Calculated properties

crystal & symmetry & system & theory & remark & result \\
\hline
CoCu3 & Pm-3m & parallel spin alignment & BEEF-vdW & - & electronic density of states near the Fermi level (within about 0.4 eV) 1.227 states/eV per atom; spin polarization around the Fermi energy -72.31 %; maximum site-projected spin moment 1.436 μB \\
V2Re2C3 & C2/m & - & mBEEF & - & calculated band gap 0.00 eV \\
WTa5Al2 & P-4m2 & - & EAM (force field) & - & B0 171 GPa \\
Co3Pt2Pd5 & P4/mmm & - & optPBE-vdW & - & electronic density of states near the Fermi level (within about 0.2 eV) 1.123 states/eV per atom; spin polarization around the Fermi energy -56.89 %; maximum site-projected spin moment 2.035 μB \\
Ti2Se3 & R-3m & - & HSE06 & - & electronic density of states near the Fermi level (within about 0.2 eV) 0.435 states/eV per atom \\
C28H10F8S4 & P2_1/c & - & r2SCAN+D3(BJ) & doubtful & electron band mass 3.74 m₀ \\
CAl4F6O & R3m & - & mBEEF & doubtful: it includes the strain energy of another functional's geometry & formation energy from the elements -2.17 eV atom⁻¹ \\
BaSrCaFeO6 & P4/nmm & - & PET-OMat-S (machine-learned potential) & - & average volume per atom 14.0 Å^3/atom \\
RhCoHgAl & F-43m & on the lattice of RhCoZnAl & MACE-MPA-0 (machine-learned potential) & - & arithmetic mean of the Voigt and Reuss shear moduli 56.90 GPa; Hill Young's modulus EH 162.1 GPa; single-crystal elastic constant C11 381.4 GPa; single-crystal elastic constant C12 343.7 GPa; single-crystal elastic constant C44 114.2 GPa; ν_VRH 0.424 \\
C12H12As2S2 & P-1 & at 3 GPa & HSE06+D3 & - & calculated band gap 2.10 eV \\
BiAs7Te12 & Pm & - & r2SCAN+D3(BJ) & doubtful: the gap is so narrow that the bands may be inverted & reciprocal of the direction-averaged inverse hole effective mass 0.224 m₀ \\
MnWC2 & P63/mmc & on the lattice of MnWN2 & PBEsol+DMFT & - & largest local d moment surviving at long times in the paramagnet 0.701 μB; largest unscreened (instantaneous) d-shell local moment 2.058 μB; quasiparticle mass enhancement 1.751 \\
ZnSnS3 & R-3 & - & LDA & - & calculated min. direct gap 1.129 eV \\
B6NP5 & Pmm2 & biaxial ε∥ = +1.5%, (001) plane & r2SCAN & - & average volume per atom 10.9 Å^3/atom \\
CaCoCuSi2 & I-4m2 & - & HSE06 & - & ν_VRH 0.271; longitudinal wave speed cL in a polycrystal 6.399 km/s; polycrystalline transverse sound velocity 3.586 km/s; Debye characteristic temperature from elastic data 477.6 K \\
InGa3BAs5 & R3m & at 2 GPa & r2SCAN & - & average volume per atom 21.5 Å^3/atom \\